Simulation summary

| Formula | Case | Theory | Remark | ¹⁷O quadrupole coupling C_Q (eQV_zz/h) [MHz] |
|---|---|---|---|---|
| melt-quenched amorphous InGaZnO4 (quench rate 3 K/ps) | O atom (bonded to 1 In, 1 Ga and 1 Zn; 3.98 Å from the defect) at interstitial H (charge +1; as a hydroxyl; nearest metals Zn at 2.4 Å, Zn at 2.4 Å, In at 2.6 Å, Zn at 2.7 Å and In at 2.9 Å) | HSE06 on r2SCAN geometries | such values missed their lab check; a learned potential made the glass | 5.77 |